Simulation summary

Q: What does SG4 give for SnGe3S2Se2 (space group R3m)?
A: The enthalpy of formation is -0.29 eV atom⁻¹.

Q: What does SevenNet-0 (machine-learned potential) give for AgHI2 (space group I4/mcm)?
A: The cell volume per atom is 27.9 A^3/atom.

Task: estimate the PBEsol+DMFT result for Ge2Ti2VZr (space group P-4m2) (-0.5% isotropic strain within the (001) plane).
Answer: maximum PM-phase persistent d-shell moment 0.475 μ_B, largest instantaneous d-shell moment m_inst 1.956 μ_B and quasiparticle mass enhancement 1/Z 1.296

Task: estimate the optPBE-vdW result for TaRhPdAg (space group Pmmm).
Answer: lowest zone-centre optic mode frequency (negative when imaginary) 78.91 cm-1